Computed values

compound & symmetry & case & method & remark & result \\
\hline
Zr$_4$C$_3$N & Pm$\bar{3}$m & (210) surface plane, top layer Zr$_2$CN, then Zr$_2$C$_2$ & DFT-r2SCAN & - & work function Φ 2.82 eV \\
Si$_3$N$_4$ & - & interstitial gold diffusion, β-phase, singly negative & DFT-r2SCAN & this method missed its lab check & energy barrier to migration along [0 0 1] 0.20 eV \\
HfZrO4 & Pc & Ga on Hf's site next to Sc on Hf's site, an ordered alloy & DFT-r2SCAN & Ga_Hf–Sc_Hf(-4) can rearrange into a lower defect; some electrons of Ga_Hf–Sc_Hf(-4) may be the host's own; the host may rearrange around Ga_Hf–Sc_Hf(-4); some electrons of Ga_Hf(-3) may be the host's own; the host may rearrange around Ga_Hf(-3) & binding energy for (Ga$_\text{Hf}$–Sc$_\text{Hf}$)′′′′ formed from Ga$_\text{Hf}$′′′ + Sc$_\text{Hf}$′ (> 0 is attractive) -0.29 eV \\
Mg8B5N10I & Imma & self-trapped hole & DFT-r2SCAN & - & trapping energy E$_{trap}$ 0.33 eV; energy level above the valence band maximum 1.04 eV; lattice distortion energy 0.71 eV; hopping barrier 0.19 eV \\
AlLiP$_2$S$_6$ & C2/c & - & r2SCAN+rVV10 & - & layer thickness between outermost atomic planes 2.98 angstrom; relaxation strain of the exfoliated layer 0.0 %; interlayer distance in the bulk crystal 5.87 angstrom; d$_{min}$ (interlayer, atom to atom) 3.64 angstrom \\
WTiZnBa$_3$O$_9$ & P6$_3$mc & (11$\bar{2}$0) surface plane, top layer 2 O, then O & DFT-r2SCAN & - & surface energy σ 0.93 J m-2 \\
half-Heusler NiScSb & - & (110) surface plane, top layer NiScSb, then NiScSb, from the bulk band edges & DFT-HSE06 & - & conduction band minimum below the vacuum level 3.54 eV \\
BaAs$_2$F$_{12}$ & P1 & point defect Ge$_\text{As}$, site 1a at 0.9 0.67 0.74 & DFT-HSE06 & further charges may be stable & (0/+) charge transition level above the VBM 0.42 eV; (0/+) charge transition level below the CBM 7.64 eV; (-/0) charge transition level above the VBM 2.48 eV; (-/0) charge transition level below the CBM 5.57 eV \\
FePO$_4$ & Cmcm & (010) surface plane, top layer half a plane of Fe, then 2 O & r2SCAN+U & - & surface energy σ 0.85 J m-2 \\
ordered Mg$_{0.5}$Hg$_{0.5}$SnAs$_2$ & I$\bar{4}$ & point defect Mg$_\text{Hg}$, in the growth that favours it most & r2SCAN+rVV10 with HSE06 band edges & Its formation energy is below zero at every Fermi level, so either the crystal takes up this defect in bulk, or a competing phase that would limit it isn't listed & defect formation energy at mid-gap -0.13 eV \\
SI$_2$O$_6$ & C2/c & (001) surface plane, top layer O, then 2 O & r2SCAN+rVV10 & - & change in distance of the outermost O atoms from the slab midplane on relaxation 0.00 angstrom \\
Ta2NiP & P21/m & (100) surface, ending in NiP over 2 Ta & DFT-r2SCAN & - & directionally averaged tensile surface stress 3.0 N/m \\
h-BN & - & - & r2SCAN+rVV10 with HSE06 band edges & - & p-type pinning level above the valence band edge -0.69 eV; n-type doping limit below the CBM -0.20 eV \\
Ti$_2$Se$_9$ & P$\bar{1}$ & (01$\bar{1}$) surface plane, top layer 3 Se, then Se & r2SCAN+rVV10 & - & change in distance of the outermost Se atoms from the slab midplane on relaxation 0.03 angstrom \\
SbSiTe3 & R-3 & F on Te's site, in the growth that favours it most & r2SCAN+rVV10 with HSE06 band edges & - & defect formation energy at mid-gap 1.38 eV \\
ZnAlAsSe & R3m & Dy on Zn's site & DFT-HSE06 & further charges may be stable; 4f levels left out & (-/+) charge transition level above the VBM 2.32 eV; (-/+) charge transition level below the CBM 0.10 eV \\
Cu2GaBS4 & I-4 & (102) surface, ending in S over Cu2GaBS2, from the bulk band edges & DFT-HSE06 & - & conduction band minimum below the vacuum level 3.01 eV \\
Au$_2$SrO$_4$ & I4$_1$/a & point defect O$_\text{i}$, in equilibrium with the phases into which the crystal would decompose & r2SCAN with HSE06 band edges & further charges may be stable & formation energy at the VBM for charge state 0 2.46 eV; formation energy at the VBM for charge state -2 9.67 eV \\
CaAl2Si2-type Mg$_2$BaAs$_2$ & - & point defect Cr$_\text{Mg}$ & DFT-HSE06 & - & (0/+) charge transition level above the VBM 0.33 eV; (0/+) charge transition level below the CBM 1.34 eV; (-/0) charge transition level above the VBM 1.08 eV; (-/0) charge transition level below the CBM 0.59 eV \\
ZrO$_2$ & Pca2$_1$ & point defect Ta$_\text{Zr}$ & r2SCAN with HSE06 band edges & - & E$_{ZPL}$ (hole capture, initial charge 0) 4.64 eV; relaxation energy E$_{rel}$ (hole capture, initial charge 0) 0.75 eV; ⟨ħω⟩ (h⁺ capture, initial q = 0) 77 meV; lower limit on the Huang–Rhys factor for hole capture by a center of charge 0 9.8; classical NMP hole-capture barrier (initial charge state 0) 5.03 eV; PL peak position for radiative hole capture by the 0 charge state 3.89 eV \\
alpha-quartz SiO2 & P3221 & As on Si's site & DFT-HSE06 & shallow levels aren't counted & most positive stable charge state 1 e; lowest charge at which the defect is stable -1 e \\
T2-Al$_2$MgC$_2$ & P$\bar{3}$m1 & point defect Al$_\text{i}$ & r2SCAN with HSE06 band edges & further charges may be stable & unpaired-electron count n$_{unp}$ at a net charge of +3 0.00; unpaired-electron count n$_{unp}$ at a net charge of +2 1; unpaired-electron count n$_{unp}$ at a net charge of +1 0.00 \\
Sn$_2$Cr & Fddd & (010) surface plane, top layer Sn, then Cr$_2$Sn$_2$ & DFT-r2SCAN & - & local magnetic moment of the topmost Cr atoms 3.62 Bohr magnetons \\
Al$_3$Cu$_2$Ca$_2$ & C2/m & (20$\bar{1}$) surface plane, top layer half a plane of Ca, then Al & DFT-r2SCAN & - & directionally averaged tensile surface stress 0.7 N/m \\